HfCl4 adsorbed on Si(100)-(2×1), with one H on each dimer atom, coverage 0.85 per nm², intact by RPBE-D3//r²SCAN+rVV10 (remark: not checked against measurements) -> adsorption energy, defined as E(adsorbate/surface) − E(surface) − E(free adsorbate) -0.43 eV
clean (110) surface of molybdenum in comparison with amorphous TiO2 bearing 4.1 OH per square nanometer, initial uptake of MoCl5 after the inhibitor butanal (100 Pa; a layer with a one-molecule gap in each cell wherever it stays), precursor pressure of 10 Pa by transition-state theory on optB88-vdW//r²SCAN+rVV10 (no better than guessing on published processes) (remark: r2SCAN+rVV10 missed its lab check on sticking probabilities; first steps on ideal surfaces, not a film's selectivity; one patch of a glass that a learned potential made; the limits are for a further step that takes 1 s or no time; this approach missed its lab check on selectivity; uptake on Mo(110) is rough; uptake on TiO2 is rough) -> lower bound on log10 of the ratio of uptake rates, Mo(110) to TiO2, at 250 °C -2.9, lower bound on log10 of the ratio of uptake rates, Mo(110) to TiO2, at 400 °C -3.9, lower bound on log10 of the ratio of uptake rates, Mo(110) to TiO2, at 550 °C -4.5, upper limit of the log10 uptake-rate ratio Mo(110)/TiO2 at 250 °C 0.0, upper limit of the log10 uptake-rate ratio Mo(110)/TiO2 at 400 °C 0.2, upper limit of the log10 uptake-rate ratio Mo(110)/TiO2 at 550 °C 0.8
RuO4 on an initially clean, non-crystalline InGaZnO4 surface, molecular adsorption, coverage 0.86 nm⁻² by r²SCAN+rVV10 (remark: one small patch, and a learned potential made the glass) -> deformation energy of the substrate 0.85 eV, distortion energy of the adsorbate, E_dist,ads 2.02 eV, interaction energy of the strained adsorbate and surface in the distortion/interaction analysis -4.17 eV, ΔEc,nl on adsorption (nonlocal dispersion term) -0.45 eV, ΔZPE of adsorption 0.04 eV, maximum harmonic frequency of the adsorbate 970 1/cm
hexagonal vanadium disilicide (VSi2) [P6222, No. 180], (10-10) slab, outer planes as cut: Si/Si2/V/Si2 at depths of 0.0/0.6/1.3/1.9 Å by rev-vdW-DF2 (remark: not checked against measurements) -> work function φ 4.70 eV; vs experimental value: VSi2 (P6222): work function 3.2 eV (298 K)
TiSi2 [Fddd], Mg on Si's site by r2SCAN -> QTAIM atomic charge q(Mg) 1.53 e, Mg site moment, m(Mg) 0.0 Bohr magnetons, relaxation volume 8.3 Å³, shortest magnesium-silicon distance 2.61 Å, shortest magnesium-titanium distance 2.65 Å
aqueous conversion of [Ga(C2H7NO)(H2O)4]³⁺ (octahedral, singlet, ligand bound by 1 alcohol OH and 1 amine N, protonated at coordinated alcohol O) to [Ga(C2H7NO)(H2O)5]³⁺ (octahedral, singlet, ligand bound by 1 amine N, protonated at alcohol O), balanced by liquid water; ligand, in any protonation state: ethanolamine by r²SCAN-D4/SMD//B3LYP-D4 with no outer waters (remark: not checked against measurements) -> standard Gibbs energy change at 25 °C 10.1 kJ mol⁻¹
a 6-atom Mn cluster on Ru(0001), lowest form found, unreacted with the surface by r²SCAN+rVV10 (remark: this method missed its lab check; a larger cell may hold a lower, longer shape; the program warned about an electronic state) -> per-atom dissociation energy of the supported cluster into isolated adatoms 0.12 eV, binding energy of one atom to the rest of the adsorbed cluster, relative to an isolated adatom (positive if bound) 0.27 eV, Eb = (E_slab + n E_atom − E_cluster/slab)/n 3.77 eV, E_4 + E_2 − EN (adsorbed clusters, N the total number of atoms) 0.51 eV, E_3 + E_3 − EN (adsorbed clusters, N the total number of atoms) 0.35 eV
amorphous In-Ga mixed oxide with a molar In-to-Ga ratio of 2:1, O atom (bonded to 4 In; to 5 In without the defect; 2.76 Å from the defect) at an O vacancy holding two H (charge +2; as one H on metal and a hydroxyl; the missing O was bonded to 4 In; nearest metals In at 2.1 Å, In at 2.2 Å, In at 2.3 Å, In at 2.6 Å and In at 3.6 Å) by HSE06 on r²SCAN geometries (remark: such values missed their lab check; a learned potential made the glass) -> ¹⁷O quadrupole coupling C_Q (eQV_zz/h) -2.51 MHz